Within DFT (PBEsol), IrCu<sub>8</sub> [I4/mmm, No. 139] is found to have a volume per atom of 11.8 Å³ per atom.
Zr<sub>4</sub>NiBi<sub>2</sub> [I4/mcm, No. 140] was studied in r2SCAN meta-GGA, where its volume per atom equals 23.1 Å³ per atom.